Calculated properties

Calculations on interstitial C at the NiAl(110)/Si-terminated 3C-SiC(111) interface (one solute atom per 1.16 nm², matched at 10:14 surface cells, rotated by 10.9°, SiC strained by 1.4% and -0.6%) with r2SCAN (remark: not checked against measurements; an idealized interface, with no sites tried inside the SiC) yield a segregation energy from an interstitial site in bulk NiAl (negative if bound) (most stable site) of -2.25 eV.

With r2SCAN, we obtain for interstitial N at the coincidence interface of NiAl(110) with bcc Ta(110) (one solute atom per 0.70 nm², matched at 2:3 surface cells, rotated by 0°, Ta strained by 0.1% and 0.1%) (remark: not checked against measurements; an idealized interface, with no sites tried inside the Ta) a segregation energy from an interstitial site in bulk NiAl (negative if bound) (most stable site) of -4.07 eV.

Calculations on interstitial H at the Σ3 (112)[1-10] symmetric tilt grain boundary in NiAl with the CsCl structure (one solute atom per 0.80 nm²) with RPBE (remark: not checked against measurements) yield a segregation energy from an interstitial site in bulk NiAl (negative if bound) (most stable site) of -0.33 eV.

Calculations on interstitial fluorine at the commensurate Ru(0001)/NiAl(110) interface (one solute atom per 0.93 nm², matched at 8:15 surface cells, rotated by 30°, Ru strained by -0.2% and -2.2%) with PBEsol (remark: not checked against measurements; an idealized interface, with no sites tried inside the Ru) yield a segregation energy from an interstitial site in bulk NiAl (negative if bound) (most stable site) of -0.85 eV.

With r2SCAN, we obtain for interstitial N at the NiAl(110)/Ta-terminated WC-type TaN(0001) interface (one solute atom per 1.51 nm², matched at 13:20 surface cells, rotated by 16.1°, TaN strained by 1.5% and -0.6%) (remark: not checked against measurements; an idealized interface, with no sites tried inside the TaN) a segregation energy from an interstitial site in bulk NiAl (negative if bound) (most stable site) of -2.81 eV.

Calculations on interstitial B at the coincidence interface of NiAl(110) with two sheets of graphene (one solute atom per 1.04 nm², matched at 9:20 surface cells, rotated by 30°, graphene strained by 0.8% and -1.2%) with r2SCAN+rVV10 (remark: not checked against measurements; an idealized interface, with no sites tried inside the graphene) yield a segregation energy from an interstitial site in bulk NiAl (negative if bound) (most stable site) of -2.36 eV.

With r2SCAN, we obtain for N interstitial at the coincidence-site-lattice interface between NiAl(110) and O-terminated α-SiO2(0001) (quartz) (most stable interstitial site, one solute atom per 1.74 nm², matched at 15:8 surface cells, rotated by 30°, SiO2 strained by 2.9% and 0.8%) (remark: not checked against measurements; an idealized interface, with no sites tried inside the SiO2; the partner has distorted) a segregation energy from an interstitial site in bulk NiAl (negative if bound) of -2.63 eV.